Simulation summary

According to r2SCAN+SOC, substitutional Ag on the Mo site (Ag(Mo)) in CGaMo2 MAX phase (6.25% Ag) has a near-Fermi-level density of states (DOS, window half-width ≈ 0.4 eV) of 0.520 states/eV per atom.

According to r²SCAN, NPtScTi2 [I4/mcm] has a near-Fermi-level density of states (DOS, window half-width ≈ 0.4 eV) of 0.499 states/eV per atom.

According to r2SCAN+SOC, substitutional Al on the Ga site (Al(Ga)) in AgGaZn [P3m1] (1 in 9) (remark: doubtful) has a near-Fermi-level density of states (DOS, window half-width ≈ 0.4 eV) of 0.328 states/eV per atom.

At the r2SCAN+SOC level, substitutional Cd on the Al site (Cd(Al)) in B2 AlCo (1 in 16) shows a substitution energy E_sub of 2.69 eV.

At the HSE level, substitutional As on the Te site (As(Te)) in AlGaSe3TeZn [P1] (1 in 5) shows a unit-cell parameter a of 5.688 Å, a cell length b of 5.714 Å, a cell parameter along the c axis of 6.776 Å, an average distance from the dopant site to its 3 nearest neighbors of 2.452 Å and a relative change in volume per atom of -0.763 %.

At the HSE level, the neutral Sn vacancy (V(Sn)) (site 1 of 5) in Au3Cu3PdSn5 [Cm] (36-atom cell) (remark: doubtful: a label or description may not fit the structure that was computed) shows a near-Fermi-level density of states (DOS, window half-width ≈ 0.4 eV) of 0.347 states/eV per atom.

According to GGA-PBEsol, Hf substituting for Mo (next to 9 Ge) in TaMo3Ge7Si [Pm] (1 in 6) has a substitution energy E_sub of 0.02 eV.

At the optB88-vdW level, GaIn6Sn2 [C2/m] (remark: doubtful: it includes the strain energy of another functional's geometry) shows a formation energy from the elements of 0.08 eV/atom.

According to PET-OMat-S (machine-learned potential), Pt substituting for Pb in rock-salt PbTe [Fm-3m] (1 in 16) has a substitution energy E_sub of 1.61 eV.

According to r2SCAN+SOC, the (100) surface plane of Ir3Ti4V [I4/mmm] (4.3 Å film) (remark: doubtful) has a near-Fermi-level density of states (DOS, window half-width ≈ 0.2 eV) of 0.854 states/eV per atom, a largest single-site spin moment (m_max) of 2.493 Bohr magnetons and a maximum absolute site-resolved orbital moment m_orb of 0.020 Bohr magnetons.

According to DFT-LDA, ordered Sc0.4In0.6N [R3m] (remark: doubtful: it includes the strain energy of another functional's geometry) has a formation energy from the elements of -0.91 eV/atom.

According to HSE, the (010) surface of Sc3Co2Si4 [C2/m] (7.8 Å film) has an electron work function of 4.21 eV.

At the r²SCAN level, Ni5Al3 [Cmmm] shows a unit-cell parameter a of 6.551 Å, a cell length b of 7.415 Å, a cell parameter along the c axis of 3.731 Å, a crystallographic density Dx of 6.861 g/cc, a nearest-neighbor distance averaged over all atoms of 2.428 Å and a mean interatomic distance between aluminum and its 12 nearest neighbouring atoms of 2.540 Å. As measured, Ni5Al3 (Cmmm) has a density of 6.7 g/cm³.

According to HSE, substitutional Sb on the Ge site (Sb(Ge)) (site 3 of 6) in ordered Sn0.25Si0.25Ge0.5 [Pmm2] (1 in 16) has a calculated maximum gap around the Fermi energy of 0.215 eV and a calculated occupied-unoccupied gap of 0.000 eV.

According to PBEsol+D3(BJ), Ag6AlAu2 [Immm] (remark: doubtful: it includes the strain energy of another functional's geometry) has an energy relative to the composition-weighted average of Ag8Al and Au8Al in their I4/mmm forms of -51.84 meV atom⁻¹.

At the optB88-vdW level, 2H-NbS2 [P63/mmc] shows a near-Fermi-level density of states (DOS, window half-width ≈ 0.4 eV) of 0.718 states/eV per atom.

According to r2SCAN+D3(BJ), a nanosheet of PtS5SeSn2 [Cm] (1 layer) (remark: doubtful) has an IP of 6.49 eV.

According to r2SCAN+rVV10, substitutional Se on the Mo site (Se(Mo)) in epsilon-MoO3 (12.5% Se) (remark: doubtful) has a cell parameter along the c axis of 7.213 Å.

According to HSE, the (10-10) surface of Co5Pd [P-3m1] (8.8 Å film) (remark: doubtful: it includes the strain energy of another functional's geometry) has an E_surf of 1.60 J/m².

According to AM05, the neutral Li vacancy (V(Li)) (site 2 of 3) in F4HLi5 [R-3m] (40-atom cell, from the pure elements) (remark: doubtful: it includes the strain energy of another functional's geometry) has an E_form of 3.77 eV.

According to GGA-PBEsol, the (100) surface plane of CoMo2Ni [I4/mmm] (7.4 Å film) has an E_surf of 3.00 J/m².

At the r2SCAN+D3(BJ) level, the (100) surface plane of Al2Ga3N2P3 [I-4m2] (5.4 Å film) (remark: doubtful: the cells may differ in a second way, such as a distortion that only some of them made, so their differences needn't come from the stated change) shows an E_surf of 1.25 J/m².

At the GGA-PBEsol level, Rb2AcOsO6 [Fm-3m] shows a mean atomic volume of 16.3 Å3/atom.

According to r²SCAN, ClF2K [R-3m] has a mean atomic volume of 22.9 Å3/atom.

According to HISS, Al4MoTi [I-4m2] has a near-Fermi-level density of states (DOS, window half-width ≈ 0.4 eV) of 0.282 states/eV per atom.

According to HSE, CdTe3Zn2 [Imm2] has a formation energy from the elements of -0.61 eV/atom.

At the HSE level, Au6Ba2MgSi [R-3m] shows a near-Fermi-level density of states (DOS, window half-width ≈ 0.4 eV) of 0.359 states/eV per atom.

According to r²SCAN, a neutral Ru vacancy (14-fold site) in Ru6GeSi5 [Pmmm] (24-atom cell, from the pure elements) has an E_form of 2.20 eV.

According to r2SCAN+SOC, the (010) surface plane of Al4Ca2CuPd [Amm2] (4.2 Å film) has an electron work function of 3.09 eV.

At the MACE-MPA-0 (machine-learned potential) level, a neutral O vacancy (site 1 of 3) in Mg2ZnO3 [Ama2] (24-atom cell, from the pure elements) shows an E_form of 4.95 eV.

According to HSE, neutral interstitial Cu (Cu(i)) in ordered CdS0.5Te0.5 [R3m] (48-atom cell) has a calculated maximum gap around the Fermi energy of 0.728 eV and a calculated occupied-unoccupied gap of 0.000 eV.

At the vdW-DF-C09 level, Sc substituting for Rh in Rh [Fm-3m] (1 in 27) shows a near-Fermi-level density of states (DOS, window half-width ≈ 0.4 eV) of 1.357 states/eV per atom.